Calculations on Y3Ir7Ga2 (space group R-3m) with r²SCAN yield a V/N of 17.4 Å³ per atom.
Calculations on nickelbischofite (NiCl2·6H2O) with r²SCAN+U+rVV10 yield a NN O–H separation of 0.97 Å, a NN Ni–O separation of 2.06 Å and a NN H–Cl separation of 2.12 Å.
Calculations on cubic Ru2ZnSb (space group Fm-3m, cubic) with r²SCAN yield a lightness in the CIE L*a*b* color space of 76, a color coordinate a* of -8, a colour coordinate b* of 2 and a C* (CIELAB color) of 8.
Calculations on orthorhombic BaSrSn2Sb (space group Imm2, orthorhombic) with r²SCAN+rVV10 yield a V/N of 35.9 Å³ per atom.
Calculations on NaGdOSe (space group I-4m2) with r²SCAN yield a gadolinium 5d occupation number per atom of 1.4, a DOS-weighted average of E − E_VBM over occupied Gd 5d states of -3.73 eV, a gadolinium 4f occupation number per atom of 7.1, a DOS-weighted average of E − E_VBM over occupied Gd 4f states of -4.33 eV, an oxygen 2p occupation number per atom of 4.8 and a DOS-weighted average of E − E_VBM over occupied O 2p states of -3.96 eV.
With r²SCAN+rVV10, we obtain for rhombohedral Ca7SeCl12 (space group R-3, rhombohedral) a calculated minimum vertical gap between the valence and conduction bands of 4.97 eV.
With r²SCAN+SOC, we obtain for Ba3In2P4 (space group Pnnm) a SOC-induced valence-band spin splitting of 0.00 meV, a spin-splitting parameter α of the valence band of 0.00 eV Å, a conduction-band spin splitting of 0.00 meV and a conduction band spin splitting parameter αc of 0.00 eV Å.
Calculations on orthorhombic Y3RhO (space group Cmcm, orthorhombic) with r²SCAN yield a theoretical density of 6.30 g/cm³.
With r²SCAN, we obtain for Mo2C (space group Pbcn) a Mo 4d PDOS at EF (states/eV/Mo atom) of 0.71 and a C 2p PDOS at EF (states/eV/C atom) of 0.085.
Calculations on cubic Sr2Pd6Ge (space group Fm-3m, cubic) with r²SCAN yield an E_form of -0.63 eV atom⁻¹.
With r²SCAN, we obtain for trigonal BaLaPt2As2 (space group P-3m1, trigonal) an unscreened Drude plasma energy of 3.47 eV, an unscreened plasma energy (minimum over polarisation directions) of 0.57 eV, a lowest-energy plasmon of 5.88 eV, a plasmonic figure of merit −ε′/ε″ at 633 nm of 0.02, a solar absorptance of an opaque sample of 54 % and a visible light transmittance of a 10 nm film of 50 %.
With r²SCAN+rVV10, we obtain for orthorhombic BaYAuTe3 (space group Pnma, orthorhombic) a hole effective mass along b of 0.18 m_e, a hole mass along the a-axis of 0.72 m_e and an effective hole mass along the crystallographic c axis of 0.95 m_e.
Calculations on CuGa5Te8 (space group P-42m) with r²SCAN+rVV10 yield a me* of 0.33 m_e.
With r²SCAN+rVV10, we obtain for orthorhombic RbLi2TaSe4 (space group Ama2, orthorhombic) a NN Ta–Se separation of 2.37 Å, a NN Li–Se separation of 2.55 Å and a NN Rb–Se separation of 3.67 Å.
Calculations on orthorhombic MoNiIr2 (space group Pmmn, orthorhombic) with r²SCAN (remark: metallic, and in good metals electrons carry most of the heat) yield a bulk/shear modulus ratio of 2.36, a longitudinal elastic wave velocity (vl) of 5.54 km/s, a transverse acoustic velocity of 2.88 km/s, a Debye-averaged speed of sound of 3.23 km/s, a θ_Debye of 403 K and a lower limit of lattice thermal conductivity of 1.1 W/(m K).
With r²SCAN+rVV10, we obtain for orthorhombic CsLaMgSe3 (space group Cmcm, orthorhombic) an average Bader volume per Cs atom of 40.0 Å^3, an average Bader volume per La atom of 22.1 Å^3, an average Bader volume per Mg atom of 6.6 Å^3 and an average Bader volume per Se atom of 44.1 Å^3.
With r²SCAN, we obtain for tetragonal V2CuSn (space group P4/mmm, tetragonal) a tin 5p occupation number per atom of 3.2 and a Sn 5p-band center vs. EF (occupied states) of -3.88 eV.
Calculations on tetragonal Ga2PoSe2 (space group I41md, tetragonal) with r²SCAN+rVV10 yield an average QTAIM charge of Ga of 0.87 e, an average QTAIM charge of Po of -0.30 e and an average QTAIM charge of Se of -0.72 e.
Calculations on tetragonal La2Rh4CuSn3 (space group P-4m2, tetragonal) with r²SCAN yield a Fermi-level density of states of 0.51 per eV per atom.
With r²SCAN, we obtain for monoclinic Li3TbY2Se6 (space group C2/m, monoclinic) an electron effective mass along b of 0.42 m_e, an effective electron mass in the a direction of 0.43 m_e and a me* (⊥ ab) of 0.55 m_e.
With r²SCAN+rVV10 shifted to the HSE06 gap, we obtain for monoclinic KVPS5 (space group C2/m, monoclinic) a RI (long-wavelength limit) of 2.45, a high-frequency dielectric constant ε∞ of 5.99, a n at 589 nm of 2.54, a zero-frequency electronic birefringence Δn(0) of 0.384, a Δn at 589 nm of 0.188 and a direct absorption edge (α = 1 μm⁻¹) of 1.49 eV.
Calculations on tetragonal Sr2IrO4 (space group I4/mmm, tetragonal) with r²SCAN yield a magnetic moment per atom of 0.13 Bohr magnetons per atom. In the lab, Sr2IrO4 (K2NiF4 type) shows a saturation moment per atom of 0.02 μB (in a saturating field, weak ferromagnetism of canted antiferromagnet, isothermal magnetisation).
Calculations on trigonal YSiTe3 (space group P-31m, trigonal) with r²SCAN+rVV10 yield a bulk/shear modulus ratio of 1.56, a longitudinal elastic wave velocity (vl) of 2.90 km/s, a transverse acoustic velocity of 1.71 km/s, a Debye-averaged speed of sound of 1.89 km/s, a θ_Debye of 175 K and a lower limit of lattice thermal conductivity of 0.34 W/(m K).
Calculations on hexagonal Mg3NiPt2In3 (space group P-62m, hexagonal) with r²SCAN yield a real dielectric function ε1(633 nm) of -14 and an imaginary relative permittivity (2nk) at 633 nm of 18.